Crystal; Case; Theory; Remark; Result
a shorted capacitor of wurtzite Al0.67Sc0.33N (0001) between Ti-ended TiN(111) electrodes; 8 cation planes thick, ordered alloy with zigzag chains of the rarer cation, rock-salt TiN strained to fit the film, abrupt single-domain model, polarized from bottom to top, with one N moved from the film's outermost layer into the electrode at the bottom interface, one per 55 Å², neutral cell, planes counted from the interface that the polarization points away from; r2SCAN+rVV10; "not checked against measurements; the electrode is strained by up to 5.6%"; "mean cation Bader charge in cation plane 7 2.22 e; mean cation Bader charge in cation plane 8 1.74 e"
a shorted capacitor of polar (Pca21) HfO2 (001) between Ti-ended TiC(111) electrodes; 8 cation planes thick, rock-salt TiC strained to fit the film, abrupt single-domain model, polarization counted from cubic fluorite, planes counted from the interface that the polarization points away from; r2SCAN+rVV10; "not checked against measurements; the film became distorted at an interface"; "mean cation Bader charge in cation plane 7 2.51 e; mean cation Bader charge in cation plane 8 1.91 e"
a shorted capacitor of polar (Pca21) Hf0.5Zr0.5O2 (001) between Ti-ended TiN(111) electrodes; 8 cation planes thick, ordered alloy, rock-salt TiN strained to fit the film, abrupt single-domain model, polarization counted from cubic fluorite, with Pt in place of the metal of the electrode's first plane at its top interface, polarized away from the top interface, planes counted from the interface that the polarization points away from; r2SCAN+rVV10; "not checked against measurements; an electrode reconstructed; the film became distorted at an interface"; "mean cation Bader charge in cation plane 7 2.55 e; mean cation Bader charge in cation plane 8 2.03 e"
a shorted capacitor of wurtzite Al0.67Sc0.33N (0001) between Ta-ended TaN(111) electrodes; 8 cation planes thick, ordered alloy with zigzag chains of the rarer cation, rock-salt TaN strained to fit the film, abrupt single-domain model, polarized from bottom to top, with one N moved from the film's outermost layer into the electrode at the bottom interface, one per 55 Å², neutral cell, planes counted from the interface that the polarization points away from; r2SCAN+rVV10; "not checked against measurements; the electrode is strained by up to 5.4%; an electrode reconstructed"; "mean cation Bader charge in cation plane 7 2.22 e; mean cation Bader charge in cation plane 8 1.68 e"
tetragonal P4mm BaTiO₃ (001) grown on a SrO-terminated SrRuO₃(001) bottom electrode and capped with an Au(001) top electrode, in short circuit; 17 cation planes terminated by TiO₂, cubic perovskite SrRuO₃ and fcc Au electrodes strained to the film, abrupt, single domain, P pointing away from the top electrode, planes numbered from the top electrode; r2SCAN+rVV10; not checked against measurements; "mean cation Bader charge in cation plane 7 2.30 e; mean cation Bader charge in cation plane 8 1.56 e; mean cation Bader charge in cation plane 9 2.30 e; mean cation Bader charge in cation plane 10 1.56 e; mean cation Bader charge in cation plane 11 2.30 e; mean cation Bader charge in cation plane 12 1.56 e"
ferroelectric Pca2_1 HfO₂(001) film sandwiched between Pt(110) electrodes under short-circuit conditions; 8 cation planes thick, fcc Pt strained to fit the film, abrupt single-domain model, polarization counted from cubic fluorite, polarized from bottom to top, with one O moved from the film's outermost layer into the electrode at the bottom interface, one per 79 Å², neutral cell, planes counted from the interface that the polarization points away from; r2SCAN+rVV10; "not checked against measurements; the electrode is strained by up to 6.2%; an electrode reconstructed; the defect may be spread over several sites"; "mean cation Bader charge in cation plane 7 2.65 e; mean cation Bader charge in cation plane 8 2.50 e"
a shorted capacitor of polar (Pca21) HfO2 (001) between Mo(110) electrodes; 8 cation planes thick, bcc Mo strained to fit the film, abrupt single-domain model, polarization counted from cubic fluorite, with 1/2 O removed and 1/2 N added for each outermost cation at its top interface, polarized away from the top interface, planes counted from the interface that the polarization points away from; r2SCAN+rVV10; not checked against measurements; "mean cation Bader charge in cation plane 7 2.65 e; mean cation Bader charge in cation plane 8 2.30 e"
a shorted capacitor of wurtzite Al0.75Y0.25N (0001) between W(110) electrodes; 8 cation planes thick, ordered alloy with zigzag chains of the rarer cation, bcc W strained to fit the film, single domain, planes counted from the interface that the polarization points away from; r2SCAN+rVV10; "not checked against measurements; the electrode is strained by up to 5.4%; an interface reacted"; "mean cation Bader charge in cation plane 7 2.27 e; mean cation Bader charge in cation plane 8 1.92 e"
a shorted capacitor of wurtzite AlN (0001) between Pt(111) electrodes; 8 cation planes thick, fcc Pt strained to fit the film, abrupt single-domain model, with 1 N added for each outermost cation at its top interface, polarized away from the top interface, planes counted from the interface that the polarization points away from; r2SCAN+rVV10; "not checked against measurements; an electrode reconstructed"; "mean cation Bader charge in cation plane 7 2.40 e; mean cation Bader charge in cation plane 8 2.35 e"